Calculated properties

beta-trisilicon tetranitride, C-on-Si substitution neighboring a Ge-on-Si substitution, spin-polarized, total moment 1 μB at charge state -1 and 0 μB at charge state -2
functional: r2SCAN
remark: such energies were too low in their lab check
photon energy of vertical emission on electron capture at charge -1, if radiative: 0.06 eV
vertical optical transition energy for electron ionization at q = -2: 3.20 eV
vertical optical emission energy, defect to valence band, charge -2 before capture: 1.79 eV
vertical optical transition energy for hole ionization at q = -1: 4.93 eV

monoclinic HfO2 [P21/c], C on O's site next to a vacancy of O, on the O site with 4 Hf neighbours at a mean 2.20 Å and the O site with 3 Hf neighbours at a mean 2.08 Å, net spin 0 μB at charge 0 and 1 μB at charge -1
functional: HSE06
remark: such values missed their lab check
Franck–Condon shift d_FC in charge state 0, from the geometry of charge state -1: 1.08 eV
S (q = 0, from the q = -1 geometry): 36
effective vibrational energy ħΩ of the charge 0 state along the 0/-1 configuration coordinate: 25 meV
Franck–Condon shift d_FC in charge state -1, from the geometry of charge state 0: 1.02 eV
S (q = -1, from the q = 0 geometry): 34
effective vibrational energy ħΩ of the charge -1 state along the 0/-1 configuration coordinate: 24 meV

amorphous In-Ga oxide (In:Ga = 1:2), O atom (bonded to 1 In and 2 Ga; 3.81 Å from the defect) at interstitial H (charge -1; as H on metal; nearest metals In at 1.8 Å, Ga at 2.3 Å, Ga at 2.5 Å, In at 3.0 Å and In at 3.1 Å)
functional: r2SCAN
remark: not checked against measurements; a learned potential made the glass; usually not the lowest form at this charge; without the cell's charged background, about 0.2 eV higher per unit of positive charge; with the core hole its sign may differ
ΔE_B(O 1s, initial state) with respect to the pristine-film O average: -0.50 eV
initial-state O 1s core-level binding energy shift relative to the same atom in the defect-free structure: -0.04 eV

cubic yttrium sesquioxide [Ia-3], interstitial Ni atom, in the lowest-lying minimum on its diffusion path
functional: HSE06
remark: the supercell may bias an open shell's anisotropy; not checked against measurements
lowest principal value of the elastic dipole tensor for q = +2, E_F = E_VBM (positive = expansive): 3.2 eV
P_2 (principal elastic dipole components ordered P_1 ≤ P_2 ≤ P_3, positive = expansive), q = +2, E_F = E_VBM: 3.2 eV
largest eigenvalue of the defect force-dipole tensor at charge +2, with the Fermi level at the valence band edge (positive when the defect expands the lattice): 9.8 eV

CH3CH2NCH2 on Al-terminated Ni2Al3(10-11)
functional: detailed balance with unit sticking on r2SCAN+rVV10//rev-vdW-DF2
remark: the same calculation in rev-vdW-DF2 missed its lab check on binding energies
log10(k_des/s⁻¹) at 200 °C: -10.2
log10(k_des/s⁻¹) at 300 °C: -5.3
log10(k_des/s⁻¹) at 400 °C: -1.9

diamond cubic elemental silicon [Fd-3m], Au at a substitutional site neighboring an interstitial Fe atom, charge 0, spin 3/2, about Cs symmetry, nucleus: Si with 4 Si at 2.34 to 2.41 Å and 1 Fe at 2.40 Å, 2.4 Å from the atom with the most spin, mean of 2 alike
functional: DD-PBE0 on HSE06 geometries
remark: the isotropic part lacks core polarization
²⁹Si isotropic hyperfine coupling constant: 2.25 MHz
anisotropic part b of the silicon-29 hyperfine interaction (where A∥ = a + 2b): 1.97 MHz

AlN(0001) with 0.75 F per top-layer Al atom, surface Al atom (bonded to 3 N; 2.1 Å below the adsorbate-free surface's top heavy atom) beside reacted GaMe3 (split into C2H6Ga (on Al and F) and CH3 (on Al)), adsorption density 1.00 nm⁻²
functional: HSE06 ΔSCF on r2SCAN+rVV10 geometries
remark: its lab check passed, but had no case like this; the slab has an unscreened polarization field; the slab's own field lowers the top's lines by roughly 0.55 eV against the substrate's; other products may be lower
binding energy offset of the aluminum 2p3/2 photoemission peak from the substrate's own peak: 0.70 eV

subsurface H interstitial in Mo(111), hydrogen overlayer of 9.7 atoms/nm² (5 per cell), most loosely bound atom at its most stable interstitial site 2.15–4.3 Å deep, others left adsorbed
functional: rev-vdW-DF2
height h of H above the top atoms of the bare surface: -4.69 Å
shortest d(H–Mo): 1.83 Å
nearest-neighbor H–H distance between this atom and the rest of the layer: 5.72 Å
Bader charge on H: -0.49 e

(31-41) twin boundary in hcp Hf
functional: r2SCAN
largest cavity radius, center to nearest nucleus: 2.25 Å

AlSb [F-43m], Mn on Al's site, charge -1, 5 unpaired electrons
functional: PBEsol
remark: its small supercell probably lowers the symmetry
minimum principal value of the onsite force-constant tensor Φ_ii of the manganese atom: 6.8 eV/Å²
middle eigenvalue of the on-site force-constant matrix of Mn: 6.8 eV/Å²
on-site force constant of Mn along the stiffest direction: 6.9 eV/Å²

the reaction Ir(MeCp)(cod)* → Ir(MeCp)* + cod* on Ir(111) precovered with 5.0 O per nm², 1.61 nm² cell, cod: 1,5-cyclooctadiene
functional: RPBE//rev-vdW-DF2
remark: the barrier may be too high, as the path starts above the reactants' lowest state; DFT didn't follow the whole path; the clean surface's value is doubtful
TS energy shift, covered minus clean surface, gas-referenced: 0.61 eV

isolated Nb atom on free-standing monolayer 1H-MoS2 with one ring bounded by three vacant S columns, at its landing site
functional: r2SCAN+rVV10
Bader charge of Nb: 0.81 e
Hirshfeld spin population of Nb, N↑ − N↓: 0.03 Bohr magnetons
total spin moment M_tot: 1 Bohr magnetons
shortest Nb-Mo distance: 2.55 Å
shortest Nb-S distance: 2.68 Å